Within GGA-PBEsol, Ni1 Pd1 Si4 Ti2 [No. 6] (-3.6% [010] uniaxial strain) is found to have a density of states within about 0.2 eV of the Fermi level of 0.421 states/eV per atom, an energy relative to the unstrained cell of 7.745 meV/atom and a uniaxial stress, positive in tension of -0.634 GPa.
Ag1 Al4 Cu2 [No. 65] (using the RhCu$_2$Al$_4$ cell parameters) was studied in LDA, where its density of states within about 0.2 eV of the Fermi level equals 0.280 states/eV per atom.
Co1 Ir1 Si2 W2 [No. 166] (using the W$_2$CoNiSi$_2$ cell parameters) was studied in r²SCAN, where its density of states within about 0.2 eV of the Fermi level equals 0.513 states/eV per atom.
Within r2SCAN+rVV10, epsilon-TiO (under biaxial strain of +1.5% in the (0001) plane, other dimensions fixed) is found to have a density of states within about 0.2 eV of the Fermi level of 0.119 states/eV per atom.
Within HSE, Al3 Co2 [No. 164] (+2% isotropic strain within the (11$\bar{2}$0) plane) is found to have a density of states within about 0.2 eV of the Fermi level of 0.521 states/eV per atom.
Within r²SCAN, Au8 Mo1 [No. 139] (using the MoIr$_8$ cell parameters) is found to have a density of states within about 0.2 eV of the Fermi level of 0.565 states/eV per atom, a spin polarisation near the Fermi level of -2.12 % and a largest spin moment on one atom of 1.633 μB.
Within SCAN+rVV10, Cr1 Fe2 Ni5 [No. 139] (-3% isotropic strain within the (001) plane) is found to have a density of states within about 0.2 eV of the Fermi level of 0.867 states/eV per atom, a spin polarisation near the Fermi level of -4.22 % and a largest spin moment on one atom of 2.731 μB.
Cu3 Ni2 Zr1 [No. 191] was studied in HSE (remark: doubtful: the average over energy may be far from the value at the Fermi level itself, and can even change the other way), where its density of states within about 0.2 eV of the Fermi level equals 0.306 states/eV per atom.
S2 Se2 Y3 [No. 12] was studied in BEEF-vdW, where its density of states within about 0.2 eV of the Fermi level equals 0.354 states/eV per atom.
Pt3 S3 Se2 Te1 [No. 156] was studied in optPBE-vdW, where its density of states within about 0.2 eV of the Fermi level equals 0.575 states/eV per atom.
Within GGA-PBEsol, Al1 Ga1 In1 Ir2 Pd1 Ta3 [No. 6] (-1.5% [001] uniaxial strain) is found to have a density of states within about 0.2 eV of the Fermi level of 0.462 states/eV per atom, an energy relative to the unstrained cell of 2.794 meV/atom and a uniaxial stress, positive in tension of -3.618 GPa.
Fe2Cu4SeS3 [Cm] was studied in r²SCAN, where its density of states within about 0.2 eV of the Fermi level equals 0.429 states/eV per atom.
Hg2 Mg1 S3 [No. 164] was studied in r²SCAN (remark: doubtful: the average over energy may be far from the value at the Fermi level itself, and can even change the other way), where its density of states within about 0.2 eV of the Fermi level equals 0.278 states/eV per atom.
Within GGA-PBEsol, Hf2Ir2Co2InGa [P-4m2] (-1% biaxial strain in the (001) plane) is found to have a density of states within about 0.2 eV of the Fermi level of 0.605 states/eV per atom, an energy relative to the unstrained cell of 3.398 meV/atom and a mean in-plane stress, positive in tension of -3.471 GPa.
Within r²SCAN, CaLiGe [P63/mmc] (on the lattice of CaZnGe) is found to have a density of states within about 0.2 eV of the Fermi level of 0.829 states/eV per atom.
Co6AlGa [P4/mmm] was studied in GGA-PBEsol, where its density of states within about 0.2 eV of the Fermi level equals 1.454 states/eV per atom, its spin polarisation near the Fermi level equals -72.65 % and its largest spin moment on one atom equals 1.558 μB.